Simulation summary

Calculations on Mo(C6H6)2 adsorbed on a full inhibitor layer of (dimethylamino)trimethylsilane (bound by SiMe3(NMe2) + H* → SiC3H9* + C2H7N; 2.8 per nm²), less one molecule per cell, on a-SiO$_{2}$ (4.1 OH/nm²) (supercell area of 1.45 nm²) with transition-state theory on rev-vdW-DF2//r2SCAN+rVV10 (remark: not checked against measurements; a structure isn't fully relaxed; one patch of a glass that a learned potential made; the slab has a lower form; with estimated vibrations) yield an Arrhenius desorption activation energy of the intact molecule at 250 °C of 0.53 eV, a log10 k$_{des}$ (k$_{des}$ in s⁻¹) for desorption of the intact molecule at 150 °C of 10.1, a log10 k$_{des}$ (k$_{des}$ in s⁻¹) for desorption of the intact molecule at 250 °C of 11.4 and a log10 k$_{des}$ (k$_{des}$ in s⁻¹) for desorption of the intact molecule at 350 °C of 12.2.
With transition-state theory on HSE06-D3(BJ)//r2SCAN+rVV10, we obtain for MoO2Cl2 adsorbed on a full inhibitor layer of methanesulfonic acid (bound by MeSO3H + NH2* → CH3SO3* + NH3; 3.4 per nm²), less one molecule per cell, on amorphous Si$_{3}$N$_{4}$ with surface densities of 4.3 NH$_{2}$ and 4.3 NH per nm² (supercell area of 1.16 nm²) (remark: not checked against measurements; one patch of a glass that a learned potential made; the slab has a lower form; with estimated vibrations) an Arrhenius desorption activation energy of the intact molecule at 400 °C of 1.24 eV, a log10 k$_{des}$ (k$_{des}$ in s⁻¹) for desorption of the intact molecule at 250 °C of 6.2, a log10 k$_{des}$ (k$_{des}$ in s⁻¹) for desorption of the intact molecule at 400 °C of 8.9 and a log10 k$_{des}$ (k$_{des}$ in s⁻¹) for desorption of the intact molecule at 550 °C of 10.6.
Calculations on (benzene)(1,3-cyclohexadiene)ruthenium adsorbed on AlN(0001), with NH2 on three in four of the top Al atoms and NH3 on the rest (1.00 nm² cell) with transition-state theory on r2SCAN+rVV10 (remark: not checked against measurements; the polar slab has an unscreened field) yield an Arrhenius desorption activation energy of the intact molecule at 250 °C of 0.52 eV, a log10 of the prefactor of molecular desorption in s⁻¹ at 250 °C of 17.3, a log10 k$_{des}$ (k$_{des}$ in s⁻¹) for desorption of the intact molecule at 150 °C of 11.1, a log10 k$_{des}$ (k$_{des}$ in s⁻¹) for desorption of the intact molecule at 250 °C of 12.3 and a log10 k$_{des}$ (k$_{des}$ in s⁻¹) for desorption of the intact molecule at 350 °C of 13.1.
Calculations on HfCl4 adsorbed on a full inhibitor layer of bis(dimethylamino)dimethylsilane (bound by SiMe2(NMe2)2 → SiC6H17N2* + ½ H2; 1.2 per nm²), less one molecule per cell, on bare platinum(111) (supercell area of 1.67 nm²) with transition-state theory on r2SCAN+rVV10 (remark: not checked against measurements; a better pose may have been missed; with estimated vibrations) yield an Arrhenius desorption activation energy of the intact molecule at 250 °C of 2.41 eV, a log10 of the prefactor of molecular desorption in s⁻¹ at 250 °C of 17.2, a log10 k$_{des}$ (k$_{des}$ in s⁻¹) for desorption of the intact molecule at 150 °C of -11.6, a log10 k$_{des}$ (k$_{des}$ in s⁻¹) for desorption of the intact molecule at 250 °C of -6.1 and a log10 k$_{des}$ (k$_{des}$ in s⁻¹) for desorption of the intact molecule at 350 °C of -2.4.
Calculations on (cyclopentadienyl)tris(dimethylamido)hafnium adsorbed on a full inhibitor layer of hexafluoroacetylacetone (enol) (bound by Hhfac → C5HO2F6* + ½ H2; 2.5 per nm²), less one molecule per cell, on bare ruthenium(0001) (supercell area of 1.57 nm²) with transition-state theory on rev-vdW-DF2//r2SCAN+rVV10 (remark: not checked against measurements; with estimated vibrations) yield an Arrhenius desorption activation energy of the intact molecule at 250 °C of 2.23 eV, a log10 k$_{des}$ (k$_{des}$ in s⁻¹) for desorption of the intact molecule at 150 °C of -2.7, a log10 k$_{des}$ (k$_{des}$ in s⁻¹) for desorption of the intact molecule at 250 °C of 2.4 and a log10 k$_{des}$ (k$_{des}$ in s⁻¹) for desorption of the intact molecule at 350 °C of 5.8.
Calculations on tetrakis(dimethylamido)hafnium adsorbed on a full inhibitor layer of 2,2,6,6-tetramethyl-3,5-heptanedione (enol) (bound by Hthd → C11H19O2* + ½ H2; 1.3 per nm²) on bare W(110) (1.48 nm² cell) with transition-state theory on r2SCAN+rVV10 (remark: not checked against measurements; with estimated vibrations) yield an Arrhenius desorption activation energy of the intact molecule at 250 °C of 0.81 eV, a log10 of the prefactor of molecular desorption in s⁻¹ at 250 °C of 19.1, a log10 k$_{des}$ (k$_{des}$ in s⁻¹) for desorption of the intact molecule at 150 °C of 9.4, a log10 k$_{des}$ (k$_{des}$ in s⁻¹) for desorption of the intact molecule at 250 °C of 11.2 and a log10 k$_{des}$ (k$_{des}$ in s⁻¹) for desorption of the intact molecule at 350 °C of 12.5.
Calculations on tricarbonyl(trimethylenemethane)ruthenium adsorbed on a full inhibitor layer of butylphosphonic acid (bound by BuPO3H2 + OH* → PC4H10O3* + H2O; 1.4 per nm²) on amorphous WO3 with 4.1 OH per nm² (a model of tungsten's native oxide) (1.46 nm² cell) with transition-state theory on HSE06-D3(BJ)//r2SCAN+rVV10 (remark: not checked against measurements; one patch of a glass that a learned potential made; with estimated vibrations) yield an Arrhenius desorption activation energy of the intact molecule at 250 °C of 0.72 eV, a log10 k$_{des}$ (k$_{des}$ in s⁻¹) for desorption of the intact molecule at 150 °C of 9.0, a log10 k$_{des}$ (k$_{des}$ in s⁻¹) for desorption of the intact molecule at 250 °C of 10.7 and a log10 k$_{des}$ (k$_{des}$ in s⁻¹) for desorption of the intact molecule at 350 °C of 11.7.
With transition-state theory on r2SCAN+rVV10, we obtain for MoCl5 adsorbed on a full inhibitor layer of acetylacetone (enol) (bound by Hacac + OH* → C5H7O2* + H2O; 2.8 per nm²), less one molecule per cell, on wurtzite CoO(0001) with 5.7 bridging OH per nm² (a model of cobalt's native oxide) (1.40 nm² cell) (remark: not checked against measurements; a surface atom is drawn up, over an unknown barrier; with estimated vibrations) an Arrhenius desorption activation energy of the intact molecule at 400 °C of 4.50 eV, a log10 of the prefactor of molecular desorption in s⁻¹ at 400 °C of 17.7, a log10 k$_{des}$ (k$_{des}$ in s⁻¹) for desorption of the intact molecule at 250 °C of -25.7, a log10 k$_{des}$ (k$_{des}$ in s⁻¹) for desorption of the intact molecule at 400 °C of -16.0 and a log10 k$_{des}$ (k$_{des}$ in s⁻¹) for desorption of the intact molecule at 550 °C of -9.9.
With transition-state theory on optB88-vdW//r2SCAN+rVV10, we obtain for methoxytrimethylsilane adsorbed on bare molybdenum(110) (supercell area of 1.12 nm²) (remark: not checked against measurements) an Arrhenius desorption activation energy of the intact molecule at 250 °C of 0.86 eV, a log10 k$_{des}$ (k$_{des}$ in s⁻¹) for desorption of the intact molecule at 150 °C of 7.8, a log10 k$_{des}$ (k$_{des}$ in s⁻¹) for desorption of the intact molecule at 250 °C of 9.7, a log10 k$_{des}$ (k$_{des}$ in s⁻¹) for desorption of the intact molecule at 350 °C of 11.0 and a log10 k$_{des}$ (k$_{des}$ in s⁻¹) for desorption of the intact molecule at 450 °C of 12.0.
Calculations on bis(ethylcyclopentadienyl)ruthenium adsorbed on a full inhibitor layer of butylphosphonic acid (bound by BuPO3H2 + OH* → PC4H10O3* + H2O; 3.3 per nm²) on amorphous HfO2 with 6.7 OH per nm² (1.19 nm² cell) with transition-state theory on ωB97M-V//r2SCAN+rVV10 (remark: not checked against measurements; one patch of a glass that a learned potential made; with estimated vibrations) yield an Arrhenius desorption activation energy of the intact molecule at 250 °C of 0.82 eV, a log10 k$_{des}$ (k$_{des}$ in s⁻¹) for desorption of the intact molecule at 150 °C of 8.4, a log10 k$_{des}$ (k$_{des}$ in s⁻¹) for desorption of the intact molecule at 250 °C of 10.3 and a log10 k$_{des}$ (k$_{des}$ in s⁻¹) for desorption of the intact molecule at 350 °C of 11.6.
With transition-state theory on optB88-vdW//r2SCAN+rVV10, we obtain for bis(ethylcyclopentadienyl)ruthenium adsorbed on a full inhibitor layer of acetic acid (bound by AcOH + OH* → C2H3O2* + H2O; 4.5 per nm²) on hydroxylated ZrO$_{2}$(-111) in the monoclinic phase, with 4.5 bridging OH/nm² (supercell area of 1.33 nm²) (remark: not checked against measurements; with estimated vibrations) an Arrhenius desorption activation energy of the intact molecule at 250 °C of 1.03 eV, a log10 k$_{des}$ (k$_{des}$ in s⁻¹) for desorption of the intact molecule at 150 °C of 6.0, a log10 k$_{des}$ (k$_{des}$ in s⁻¹) for desorption of the intact molecule at 250 °C of 8.4 and a log10 k$_{des}$ (k$_{des}$ in s⁻¹) for desorption of the intact molecule at 350 °C of 9.9.
Calculations on bis(ethylcyclopentadienyl)ruthenium adsorbed on a full inhibitor layer of diethyl sulfide (bound by Et2S → C4H9S* + ½ H2; 2.7 per nm²) on bare copper(111) (supercell area of 1.48 nm²) with transition-state theory on optB88-vdW//r2SCAN+rVV10 (remark: not checked against measurements; with estimated vibrations) yield an Arrhenius desorption activation energy of the intact molecule at 250 °C of 0.75 eV, a log10 k$_{des}$ (k$_{des}$ in s⁻¹) for desorption of the intact molecule at 150 °C of 9.3, a log10 k$_{des}$ (k$_{des}$ in s⁻¹) for desorption of the intact molecule at 250 °C of 11.1 and a log10 k$_{des}$ (k$_{des}$ in s⁻¹) for desorption of the intact molecule at 350 °C of 12.2.
With transition-state theory on r2SCAN+rVV10, we obtain for WCl5 adsorbed on a full inhibitor layer of aniline (bound by aniline → C6H6N* + ½ H2; 4.5 per nm²), less one molecule per cell, on bare TiN(100) (1.78 nm² cell) (remark: not checked against measurements; the adsorbed precursor is ionized, so this holds only at about one per cell; with estimated vibrations) an Arrhenius desorption activation energy of the intact molecule at 400 °C of 0.94 eV, a log10 of the prefactor of molecular desorption in s⁻¹ at 400 °C of 17.0, a log10 k$_{des}$ (k$_{des}$ in s⁻¹) for desorption of the intact molecule at 250 °C of 7.8, a log10 k$_{des}$ (k$_{des}$ in s⁻¹) for desorption of the intact molecule at 400 °C of 9.9 and a log10 k$_{des}$ (k$_{des}$ in s⁻¹) for desorption of the intact molecule at 550 °C of 11.2.
Calculations on aniline adsorbed on bare amorphous Al2O3 (1.11 nm² cell) with transition-state theory on HSE06-D3(BJ)//r2SCAN+rVV10 (remark: not checked against measurements; one patch of a glass that a learned potential made) yield an Arrhenius desorption activation energy of the intact molecule at 250 °C of 1.74 eV, a log10 k$_{des}$ (k$_{des}$ in s⁻¹) for desorption of the intact molecule at 150 °C of -2.7, a log10 k$_{des}$ (k$_{des}$ in s⁻¹) for desorption of the intact molecule at 250 °C of 1.3, a log10 k$_{des}$ (k$_{des}$ in s⁻¹) for desorption of the intact molecule at 350 °C of 3.9 and a log10 k$_{des}$ (k$_{des}$ in s⁻¹) for desorption of the intact molecule at 450 °C of 5.9.
Calculations on MoOCl4 adsorbed on amorphous RuO$_{2}$ film on Ru(0001) bearing 3.8 OH/nm² (model of the native oxide on Ru) (supercell area of 1.57 nm²) with transition-state theory on r2SCAN+rVV10 (remark: not checked against measurements; includes a rearrangement of the surface; its electronic state is in doubt; one patch of a glass that a learned potential made; with estimated vibrations) yield an Arrhenius desorption activation energy of the intact molecule at 250 °C of 2.59 eV, a log10 of the prefactor of molecular desorption in s⁻¹ at 250 °C of 18.4, a log10 k$_{des}$ (k$_{des}$ in s⁻¹) for desorption of the intact molecule at 150 °C of -12.5, a log10 k$_{des}$ (k$_{des}$ in s⁻¹) for desorption of the intact molecule at 250 °C of -6.5, a log10 k$_{des}$ (k$_{des}$ in s⁻¹) for desorption of the intact molecule at 350 °C of -2.6 and a log10 k$_{des}$ (k$_{des}$ in s⁻¹) for desorption of the intact molecule at 450 °C of 0.3.
With transition-state theory on optB88-vdW//r2SCAN+rVV10, we obtain for HfCl4 adsorbed on a full inhibitor layer of butylphosphonic acid (bound by BuPO3H2 → PC4H10O3* + H*; 3.8 per nm²), less one molecule per cell, on bare C54-TiSi2(001) (1.57 nm² cell) (remark: not checked against measurements; the slab has a lower form; with estimated vibrations) an Arrhenius desorption activation energy of the intact molecule at 250 °C of 1.85 eV, a log10 k$_{des}$ (k$_{des}$ in s⁻¹) for desorption of the intact molecule at 150 °C of -4.4, a log10 k$_{des}$ (k$_{des}$ in s⁻¹) for desorption of the intact molecule at 250 °C of -0.2 and a log10 k$_{des}$ (k$_{des}$ in s⁻¹) for desorption of the intact molecule at 350 °C of 2.7.
Calculations on H2 adsorbed on a-Ta$_{2}$O$_{5}$ (4.7 OH/nm²) after the reaction O-H* + Ru(EtCp)2 → O-Ru(EtCp)* + EtCpH (supercell area of 1.27 nm²) with transition-state theory on optB88-vdW//r2SCAN+rVV10 (remark: not checked against measurements; one patch of a glass that a learned potential made; the adsorbed molecule has a nearly broken bond; the slab has a lower form) yield an Arrhenius desorption activation energy of the intact molecule at 250 °C of 0.30 eV, a log10 k$_{des}$ (k$_{des}$ in s⁻¹) for desorption of the intact molecule at 150 °C of 12.0 and a log10 k$_{des}$ (k$_{des}$ in s⁻¹) for desorption of the intact molecule at 250 °C of 12.7.
With transition-state theory on r2SCAN+rVV10, we obtain for tetrakis(dimethylamido)hafnium adsorbed on a full inhibitor layer of 3-hexyne (bound by hexyne + H* → C6H11*; 2.7 per nm²), less one molecule per cell, on a-TiO$_{2}$ (4.1 OH/nm²) (supercell area of 1.46 nm²) (remark: not checked against measurements; it binds more strongly between the inhibitors; one patch of a glass that a learned potential made; rates may be too high at low temperature; with estimated vibrations) an Arrhenius desorption activation energy of the intact molecule at 250 °C of 0.77 eV, a log10 of the prefactor of molecular desorption in s⁻¹ at 250 °C of 19.1, a log10 k$_{des}$ (k$_{des}$ in s⁻¹) for desorption of the intact molecule at 150 °C of 9.8, a log10 k$_{des}$ (k$_{des}$ in s⁻¹) for desorption of the intact molecule at 250 °C of 11.6 and a log10 k$_{des}$ (k$_{des}$ in s⁻¹) for desorption of the intact molecule at 350 °C of 12.8.